First-principles data

compound; space group; functional; compression modulus [GPa]
BaY2NiO5; Immm; r2SCAN+U; 144
LaLuAl4; R-3m; r2SCAN+rVV10; 80